{"compound": "hydroxylated monoclinic HfO2(001), with 7.6 bridging OH per nm²", "system": "C atom (in C3H8HfN; bonded to 3 H and N) of the adsorbed product of the step O-H* + (O)2Hf(NEtMe)2* → (O)3Hf(NEtMe)* + HNEtMe (earlier: Hf(NEtMe)4 binds at O-H and loses NEtMe as HNEtMe, then the grafted group loses NEtMe as HNEtMe to another O-H), coverage 0.95 per nm²", "method": "r2SCAN+rVV10", "remark": "the product may have lower forms", "bond distance R(C–H) [Å]": 1.10, "bond distance R(C–N) [Å]": 1.45, "vertical offset Δz from the highest non-H atom of the pre-adsorption surface [Å]": 3.6}
{"compound": "(0001)-oriented wurtzite-phase ZnO, surface-hydroxylated to 5.6 bridging OH groups/nm²", "system": "C atom (in C9H21O3Ti; bonded to H, O and 2 C; C-O 1.43 Å, C-C 1.52 Å) of the adsorbed product of the step O-H* + Ti(OiPr)4 → O-Ti(OiPr)3* + iPrOH, coverage 0.92 per nm²", "method": "r2SCAN+rVV10", "remark": "the slab has an unscreened polarization field; the product may have lower forms", "bond distance R(C–H) [Å]": 1.11, "vertical offset Δz from the highest non-H atom of the pre-adsorption surface [Å]": 1.4}
{"compound": "clean β-Ga₂O₃(010) surface", "system": "C atom (in C2H6Al; bonded to 3 H and Al, and to Ga of the surface) of reacted AlMe3 (split into C2H6Al (on Ga and O) and CH3 (on Ga)), coverage 0.73 per nm²", "method": "r2SCAN+rVV10", "remark": "the surface is metastable, as it has a lower form; other products may be lower", "bond distance R(C–H) [Å]": 1.10, "bond distance R(C–Al) [Å]": 2.13, "bond length between adsorbate C and surface Ga [Å]": 2.10, "vertical offset Δz from the highest non-H atom of the pre-adsorption surface [Å]": 1.8}
{"compound": "bare (0001)-oriented ruthenium surface", "system": "C atom (bonded to H and 2 C, and to Ru of the surface; C-C 1.44 to 1.46 Å, C-surface Ru 2.24 Å) of intact adsorbed Ru(acac)3, coverage 0.63 per nm²", "method": "r2SCAN+rVV10", "remark": "partly dissociated, with a bond stretched by over 18%", "bond distance R(C–H) [Å]": 1.09, "vertical offset Δz from the highest non-H atom of the pre-adsorption surface [Å]": 2.2}
{"compound": "clean, symmetrically dimerized (2×1) diamond(100) surface", "system": "C atom (in C5H7O2; bonded to 3 H and C; one of 2 alike) of reacted acetylacetone (enol) (split into C5H7O2 (on C) and H (on C)), coverage 0.99 per nm²", "method": "r2SCAN+rVV10", "remark": "other products may be lower", "bond distance R(C–H) [Å]": 1.09, "interatomic distance between bonded C atoms [Å]": 1.50, "vertical offset Δz from the highest non-H atom of the pre-adsorption surface [Å]": 2.3}
{"compound": "zinc-blende ZnS(110) surface with one H₂S for every top-layer Zn, a third of them dissociated into SH and H", "system": "C atom (in C2H6S; bonded to 2 H, C and S) of reacted EtSH (bonded to the surface, from which H2S came loose), coverage 0.82 per nm²", "method": "r2SCAN+rVV10", "remark": "the surface is metastable, as it has a lower form; other products may be lower", "bond distance R(C–H) [Å]": 1.09, "interatomic distance between bonded C atoms [Å]": 1.51, "bond distance R(C–S) [Å]": 1.83, "vertical offset Δz from the highest non-H atom of the pre-adsorption surface [Å]": 1.2}
{"compound": "CoSi₂(111) (bare, Si-Co-Si termination)", "system": "C atom (bonded to 3 H and N; C-N 1.49 Å; one of 5 alike) of intact adsorbed Al(NMe2)3, coverage 0.91 per nm²", "method": "r2SCAN+rVV10", "bond distance R(C–H) [Å]": 1.09, "vertical offset Δz from the highest non-H atom of the pre-adsorption surface [Å]": 2.6}
{"compound": "bare (111)-oriented iridium surface", "system": "C atom (in C7H9Ru; bonded to 2 H and 2 C) of the adsorbed product of the step Ru(EtCp)2 → Ru(EtCp)* + EtCp*, coverage 0.98 per nm²", "method": "r2SCAN+rVV10", "remark": "the product may have lower forms", "bond distance R(C–H) [Å]": 1.10, "min. C-C bond distance [Å]": 1.49, "max. C-C bond distance [Å]": 1.52, "vertical offset Δz from the highest non-H atom of the pre-adsorption surface [Å]": 3.6}
{"compound": "bare (0001)-oriented cobalt surface", "system": "C atom (in CH3Al; bonded to 3 H and Al) of reacted AlHMe2 (split into CH3Al (on Co), H (on Co) and CH3 (on Co)), coverage 1.19 per nm²", "method": "r2SCAN+rVV10", "remark": "other products may be lower", "bond distance R(C–H) [Å]": 1.09, "bond distance R(C–Al) [Å]": 1.94, "vertical offset Δz from the highest non-H atom of the pre-adsorption surface [Å]": 3.9}
{"compound": "clean β-Si₃N₄(0001) surface", "system": "C atom (bonded to H, O and 2 C) of intact adsorbed AlMe2(OiPr), coverage 0.67 per nm²", "method": "r2SCAN+rVV10", "remark": "the surface is metastable, as it has a lower form; at best metastable, as a reacted form is lower", "bond distance R(C–H) [Å]": 1.09, "bond distance R(C–O) [Å]": 1.49, "interatomic distance between bonded C atoms [Å]": 1.51, "vertical offset Δz from the highest non-H atom of the pre-adsorption surface [Å]": 2.2}
{"compound": "bare Cu(100)", "system": "C atom (bonded to 3 H and C; one of 2 alike) of intact adsorbed iPrOH, coverage 0.99 per nm²", "method": "r2SCAN+rVV10", "bond distance R(C–H) [Å]": 1.09, "interatomic distance between bonded C atoms [Å]": 1.51, "vertical offset Δz from the highest non-H atom of the pre-adsorption surface [Å]": 3.7}
{"compound": "α-cristobalite SiO₂(101) with 4.9 Q³ silanols/nm²", "system": "C atom (in a molecule with no bond to the surface; bonded to 3 H and C; one of 2 alike) of intact adsorbed SiHMe(OEt)2, coverage 0.61 per nm²", "method": "r2SCAN+rVV10", "bond distance R(C–H) [Å]": 1.09, "interatomic distance between bonded C atoms [Å]": 1.51, "vertical offset Δz from the highest non-H atom of the pre-adsorption surface [Å]": 1.7}
{"compound": "clean rutile TiO₂(110)", "system": "C atom (in C2H5; bonded to 2 H and C, and to Ti of the surface) of the adsorbed product of the step ZnEt2 → ZnEt* + Et*, coverage 0.87 per nm²", "method": "r2SCAN+rVV10", "remark": "the product may have lower forms", "bond distance R(C–H) [Å]": 1.10, "interatomic distance between bonded C atoms [Å]": 1.52, "bond length between adsorbate C and surface Ti [Å]": 2.07, "vertical offset Δz from the highest non-H atom of the pre-adsorption surface [Å]": 1.2}